First-principles data

We ran BLYP on yttrium monoselenide in P6_3mc, no. 186 (remark: doubtful: it relaxed to a cell whose proportions differ from the given one's by over 8%) and found that its calculated bandgap is 0.00 eV. In the lab, YSe (Fm-3m) shows a band gap of 0 eV (a metal, no gap).
When CCl2La2 in P-3m1, no. 164 (constrained to the Gd2CCl2 lattice) is calculated with TASK, the hole eff. mass (directional harmonic avg.) is 1.955 m₀.
We ran r2SCAN on CaS3SrZn in Cmcm, no. 63 and found that its E_form is -1.90 eV/atom.
When AlN7Sc6 in I4/mmm, no. 139 is calculated with r2SCAN, the lattice parameter a is 3.162 Å, the c-axis length is 31.04 Å, the ρ is 4.224 g/cc, the mean NN distance is 2.167 Å, the shortest Sc nearest-neighbour distance is 2.098 Å and the longest Sc bond length in the first coordination shell is 2.309 Å.
We ran r2SCAN+rVV10 on Fe2PtAl3 in P4/mmm (+2% uniaxial strain along [100], other dimensions held) and found that its calculated bandgap is 0.00 eV.
We ran r2SCAN on Ge2O7Pb2Zn in P-42_1m, no. 113 and found that its ρ is 6.681 g/cc, its mean NN distance is 1.869 Å, its lattice parameter a is 8.223 Å, its c-axis length is 5.419 Å and its average of the 8 shortest interatomic distances from the Pb site is 2.760 Å.
We ran r2SCAN on PdPt in Pmmn, no. 59 and found that its bulk modulus is 230 GPa.
We ran PBEsol on NiCu4Ag4 in I4/mmm and found that its mean atomic volume is 13.6 Å³ per atom.
We ran PET-OMat-S (machine-learned potential) on Sc5Ir6Al in Immm and found that its arithmetic mean of the Voigt and Reuss shear moduli is 75.30 GPa, its VRH Young's modulus is 196.8 GPa, its νH is 0.307, its longitudinal sound speed in the polycrystalline material is 4.761 km/s, its polycrystalline shear wave velocity is 2.514 km/s and its ΘD (elastic) is 329.9 K.
When Zn2Sn2AsP2Sb in P1 is calculated with PET-MAD-S 1.6 (machine-learned potential), the wavenumber of the lowest-lying optical phonon at the Brillouin zone centre (negative if imaginary) is 70.11 cm^-1.
We ran TPSSh on Cu2Se4SnSr in I-42m, no. 121 (pressure: 2 GPa) and found that its mean atomic volume is 23.6 Å³ per atom.
We ran r2SCAN on Ga2Gd9Zn in Cmmm, no. 65 (remark: without LO-TO splitting) and found that its highest Γ-point phonon frequency is 148 cm^-1.
When Fe3In in Fm-3m, no. 225 is calculated with PBEsol+SOC, the net magnetic moment μ is 1.68 μ_B/atom.
We ran r2SCAN on YIr2In in P63/mmc (on the lattice of YNi2In) and found that its mean NN distance is 2.662 Å and its average of the 11 shortest interatomic distances from the Ir site is 2.831 Å.
We ran r2SCAN on HfZr2Mn3 in P-3m1 (spins ferromagnetic) and found that its E_form is -0.02 eV/atom.
When BaBiCdCl in P4/nmm, no. 129 is calculated with HSE06 (remark: doubtful), the calculated Eg (direct) is 0.237 eV.
We ran r2SCAN on AgBa2CoN2 in Pmmm, no. 47 and found that its density of states N(E) averaged over approximately EF ± 0.4 eV is 0.415 states/eV per atom and its largest on-site spin moment is 1.453 Bohr magnetons.
When HfInTe2 in R-3m, no. 166 is calculated with PET-OMat-S (machine-learned potential), the bulk modulus is 24 GPa.
When C3H12GaN in R3m, no. 160 is calculated with LDA, the calculated bandgap is 5.17 eV.
We ran WC on Cl6CrRbV in P-31c, no. 163 (under biaxial strain of +1% in the (0001) plane) and found that its largest on-site spin moment is 3.018 Bohr magnetons.
When Ir4Mn in R-3m, no. 166 is calculated with r2SCAN (remark: not the ground state), the net magnetic moment μ is 0.73 μ_B/atom.
When Al8Cu3Ru in C222, no. 21 (under biaxial strain of +3.6% in the (010) plane) is calculated with r2SCAN, the longest Cu bond length in the first coordination shell is 2.669 Å and the εzz (z normal to the (010) plane) is -3.680 %.
When RbSScSe in R3m, no. 160 is calculated with WC (remark: doubtful: it includes the strain energy of another functional's geometry), the E_form is -1.71 eV/atom.
When Ba3CrO9Ta2 in P-3m1, no. 164 is calculated with MACE-MPA-0 (machine-learned potential), the single-crystal elastic constant C44 is 52.72 GPa, the νH is 0.127, the longitudinal sound speed in the polycrystalline material is 4.356 km/s, the polycrystalline shear wave velocity is 2.847 km/s and the ΘD (elastic) is 384.9 K.